DFT results

NH2 adsorbed on a (110) molybdenum surface already carrying 2.3 acetylacetonate groups per square nanometer, 1.75 nm² cell, acac: acetylacetonate by RPBE//rev-vdW-DF2 (remark: the same calculation in rev-vdW-DF2 missed its lab check on clean surfaces; the layer rearranges into a lower form than its reference; the clean surface's cell may differ in width) => ΔΔE_ads vs. clean surface (positive = weaker binding) 0.30 eV
Rh(Me-amd)(CO)2 adsorbed on Rh(111) precovered with 15.9 Zn per nm², 1.57 nm² cell, Me-amd: N,N'-dimethylacetamidinate by RPBE//rev-vdW-DF2 (remark: the same calculation in rev-vdW-DF2 missed its lab check on clean surfaces; a ligand is bound by another atom than usual) => ΔΔE_ads vs. clean surface (positive = weaker binding) 1.50 eV
Si3H8 adsorbed on the Si-terminated NbSi2(10-12) surface pre-covered by 6.5 Br nm⁻², in-plane cell area 1.53 nm² by r2SCAN+rVV10//rev-vdW-DF2 (remark: the same calculation in rev-vdW-DF2 missed its lab check on clean surfaces; the surface itself rearranges; an adsorbed state may be short-lived; it may split as it lands; it binds differently on the clean surface) => ΔΔE_ads vs. clean surface (positive = weaker binding) 1.16 eV
atomic O on Ir(211) pre-covered by 1,1,1,5,5,5-hexafluoropentane-2,4-dionate at 1.6 per nm², 1.82 nm² cell, hfac: hexafluoroacetylacetonate by r2SCAN+rVV10//rev-vdW-DF2 (remark: the same calculation in rev-vdW-DF2 missed its lab check on clean surfaces; the clean surface's cell may differ in width) => ΔΔE_ads vs. clean surface (positive = weaker binding) 0.27 eV
RuOF4 on the (0001) surface of ruthenium precovered with 11.8 fluorine atoms per nm², in-plane cell area 1.02 nm² by r2SCAN+rVV10//rev-vdW-DF2 (remark: the same calculation in rev-vdW-DF2 missed its lab check on clean surfaces; it binds differently on the clean surface) => ΔΔE_ads vs. clean surface (positive = weaker binding) 5.05 eV
AlCl3 on Al/Sc-terminated Al3Sc(111) + 2.5 Me-amd/nm² precoverage, 2.03 nm² cell, Me-amd: N,N'-dimethylacetamidinate by r2SCAN+rVV10//rev-vdW-DF2 (remark: the same calculation in rev-vdW-DF2 missed its lab check on clean surfaces; the layer rearranges into a higher form than its reference, and a lower one may exist; the clean surface's cell may differ in width) => ΔΔE_ads vs. clean surface (positive = weaker binding) -0.17 eV
SiH2I2 adsorbed on Ni/Si-terminated NiSi(111) precovered with 1.3 iPr-amd per nm², 1.54 nm² cell, iPr-amd: N,N'-diisopropylacetamidinate by optB88-vdW//rev-vdW-DF2 (remark: the same calculation in rev-vdW-DF2 missed its lab check on clean surfaces; an adsorbed state may be short-lived; the clean surface's cell may differ in width; it binds differently on the clean surface) => ΔΔE_ads vs. clean surface (positive = weaker binding) -0.06 eV